DFT results

Tc3CoRu9 in No. 6 by DFT (r2SCAN) → formation energy E_f of the most favorable swap defect between two different elements -0.01 eV
orthorhombic MnCoSi by DFT (r2SCAN) → formation energy E_f of the most favorable swap defect between two different elements 1.38 eV
ScCo2Ga3 in No. 63 by DFT (r2SCAN) → formation energy E_f of the most favorable swap defect between two different elements 0.75 eV
Li2Mg3Si2 in No. 160 by DFT (r2SCAN) → formation energy E_f of the most favorable swap defect between two different elements -0.21 eV
Li4HfS4 in I-42m by DFT (r2SCAN) → formation energy E_f of the most favorable swap defect between two different elements 1.95 eV
YUPd6 in No. 123 by DFT (r2SCAN) → formation energy E_f of the most favorable swap defect between two different elements -0.02 eV
Cu3Au-type MnZn3 by DFT (r2SCAN) → formation energy E_f of the most favorable swap defect between two different elements 0.80 eV
Ta4Nb2W3 in No. 139, elements: metals by DFT (r2SCAN) → formation energy E_f of the most favorable swap defect between two different elements 0.07 eV
TcSb2 in No. 58 by DFT (r2SCAN) (remark: another defect is cheaper) → formation energy E_f of the most favorable swap defect between two different elements 3.21 eV
ThFeAl4 in No. 51 by DFT (r2SCAN) → formation energy E_f of the most favorable swap defect between two different elements 2.08 eV
L21 Fe2TiSi by DFT (r2SCAN) → formation energy E_f of the most favorable swap defect between two different elements 2.06 eV
Mn2Co21B6 in No. 225 by DFT (r2SCAN) → formation energy E_f of the most favorable swap defect between two different elements -0.33 eV
Ba2BiInS5 in No. 36 by r2SCAN+rVV10 → formation energy E_f of the most favorable swap defect between two different elements 0.76 eV
La2NiSb in Pnma by r2SCAN+rVV10 (remark: another defect is cheaper) → formation energy E_f of the most favorable swap defect between two different elements 2.03 eV
Mn5Co3 in Im-3m, elements: metals by DFT (r2SCAN) → formation energy E_f of the most favorable swap defect between two different elements -0.28 eV
Cu2GaAlSe4 in No. 82 by DFT (r2SCAN) → formation energy E_f of the most favorable swap defect between two different elements -0.01 eV